Simulation summary

r²SCAN run on omeiite (OsAs2) (Pnnm), (0 1 0) surface, As-terminated, with Os beneath finished: γ_surf = 1.64 J m⁻²